DFT results

Crystal, Space group, Method, E_f [eV per atom]
monoclinic La2LuY3Bi6, "C2/m, monoclinic", SOGGA, -0.9